Simulation summary

1. Ti4Ni4SiGe3 (Pm): PBE density 6.721 g/cm³, average distance from each atom to its closest neighbor 2.437 Å, unit cell dimension a 6.241 Å, b 3.729 Å, c lattice constant 7.137 Å, β (conventional cell) 90.27 °